{"formula": "Sm(HSeO3)(SeO3)·2H2O", "sg": "#19", "xc": "r²SCAN+rVV10 shifted to the HSE06 gap", "n∞": 1.73, "high-frequency dielectric constant ε∞": 2.98, "index of refraction n for 589 nm light": 1.75, "optical birefringence (λ → ∞)": 0.047, "Δn at 589 nm": 0.050, "Abbe number Vd": 44}
{"formula": "AlGa2AsSe3", "sg": "#8", "xc": "r²SCAN+rVV10 shifted to the HSE06 gap", "n∞": 2.68, "high-frequency dielectric constant ε∞": 7.17, "index of refraction n for 589 nm light": 2.90, "optical birefringence (λ → ∞)": 0.034, "Δn at 589 nm": 0.085, "lowest photon energy with direct absorption coefficient α_dir ≥ 1 μm⁻¹ [eV]": 2.31}
{"formula": "Ba2TiTaS6 (barium titanium tantalum sulfide)", "sg": "#166", "xc": "r²SCAN shifted to the HSE06 gap", "n∞": 3.44, "high-frequency dielectric constant ε∞": 11.9, "index of refraction n for 589 nm light": 2.88, "optical birefringence (λ → ∞)": 0.824, "Δn at 589 nm": 1.232, "lowest photon energy with direct absorption coefficient α_dir ≥ 1 μm⁻¹ [eV]": 0.95}
{"formula": "GaNdGe2O7", "sg": "#14", "xc": "r²SCAN shifted to the HSE06 gap", "n∞": 1.83, "high-frequency dielectric constant ε∞": 3.36, "index of refraction n for 589 nm light": 1.86, "optical birefringence (λ → ∞)": 0.058, "Δn at 589 nm": 0.061, "Abbe number Vd": 48}
{"formula": "PaHTeS", "sg": "#160", "xc": "r²SCAN shifted to the HSE06 gap + spin-orbit coupling", "n∞": 3.18, "high-frequency dielectric constant ε∞": 10.1, "index of refraction n for 589 nm light": 4.46, "optical birefringence (λ → ∞)": 0.297, "Δn at 589 nm": 1.073, "lowest photon energy with direct absorption coefficient α_dir ≥ 1 μm⁻¹ [eV]": 1.73}
{"formula": "TlBiTe2", "sg": "R-3m", "xc": "r²SCAN+rVV10 shifted to the HSE06 gap", "n∞": 4.82, "high-frequency dielectric constant ε∞": 23.2, "index of refraction n for 589 nm light": 7.83, "optical birefringence (λ → ∞)": 0.002, "Δn at 589 nm": 0.210, "lowest photon energy with direct absorption coefficient α_dir ≥ 1 μm⁻¹ [eV]": 1.07}
{"formula": "weberite-type NbGd3O7", "sg": "#63", "xc": "r²SCAN shifted to the HSE06 gap", "n∞": 2.10, "high-frequency dielectric constant ε∞": 4.40, "index of refraction n for 589 nm light": 2.15, "optical birefringence (λ → ∞)": 0.066, "Δn at 589 nm": 0.074, "Abbe number Vd": 32}
{"formula": "Rb2TbTmTe4 (rubidium terbium thulium telluride)", "sg": "#10", "xc": "r²SCAN+rVV10 shifted to the HSE06 gap", "n∞": 2.48, "high-frequency dielectric constant ε∞": 6.13, "index of refraction n for 589 nm light": 2.76, "optical birefringence (λ → ∞)": 0.151, "Δn at 589 nm": 0.275, "lowest photon energy with direct absorption coefficient α_dir ≥ 1 μm⁻¹ [eV]": 2.87}
{"formula": "K2Zn3S4 (potassium zinc sulfide)", "sg": "#72", "xc": "r²SCAN shifted to the HSE06 gap", "n∞": 2.10, "high-frequency dielectric constant ε∞": 4.41, "index of refraction n for 589 nm light": 2.18, "optical birefringence (λ → ∞)": 0.048, "Δn at 589 nm": 0.055, "Abbe number Vd": 20}
{"formula": "BaAuScTe3", "sg": "P21/m", "xc": "r²SCAN+rVV10 shifted to the HSE06 gap", "n∞": 3.12, "high-frequency dielectric constant ε∞": 9.74, "index of refraction n for 589 nm light": 3.86, "optical birefringence (λ → ∞)": 0.205, "Δn at 589 nm": 0.647, "lowest photon energy with direct absorption coefficient α_dir ≥ 1 μm⁻¹ [eV]": 1.01}
{"formula": "Ba4PtO6 (barium platinum oxide)", "sg": "#167", "xc": "r²SCAN shifted to the HSE06 gap", "n∞": 2.09, "high-frequency dielectric constant ε∞": 4.39, "index of refraction n for 589 nm light": 2.16, "optical birefringence (λ → ∞)": 0.026, "Δn at 589 nm": 0.030, "Abbe number Vd": 24}
{"formula": "K2PbB2O6", "sg": "#166", "xc": "r²SCAN shifted to the HSE06 gap", "n∞": 1.77, "high-frequency dielectric constant ε∞": 3.13, "index of refraction n for 589 nm light": 1.81, "optical birefringence (λ → ∞)": 0.087, "Δn at 589 nm": 0.110, "lowest photon energy with direct absorption coefficient α_dir ≥ 1 μm⁻¹ [eV]": 3.48}
{"formula": "MgMn4O8 (magnesium manganese oxide)", "sg": "#12", "xc": "r²SCAN+U shifted to the HSE06 gap", "n∞": 2.33, "high-frequency dielectric constant ε∞": 5.43, "index of refraction n for 589 nm light": 2.47, "optical birefringence (λ → ∞)": 0.322, "Δn at 589 nm": 0.382, "Abbe number Vd": 11}
{"formula": "ordered FrI0.25Br0.75", "sg": "#65", "xc": "r²SCAN shifted to the HSE06 gap + spin-orbit coupling", "n∞": 1.68, "high-frequency dielectric constant ε∞": 2.82, "index of refraction n for 589 nm light": 1.71, "optical birefringence (λ → ∞)": 0.001, "Δn at 589 nm": 0.001, "Abbe number Vd": 31}
{"formula": "TbCuW2O8 (terbium copper tungsten oxide)", "sg": "#2", "xc": "r²SCAN shifted to the HSE06 gap", "n∞": 2.23, "high-frequency dielectric constant ε∞": 4.98, "index of refraction n for 589 nm light": 2.35, "optical birefringence (λ → ∞)": 0.175, "Δn at 589 nm": 0.251, "Abbe number Vd": 10}
{"formula": "AgTaO5Se", "sg": "#57", "xc": "r²SCAN shifted to the HSE06 gap", "n∞": 2.03, "high-frequency dielectric constant ε∞": 4.12, "index of refraction n for 589 nm light": 2.08, "optical birefringence (λ → ∞)": 0.049, "Δn at 589 nm": 0.056, "Abbe number Vd": 28}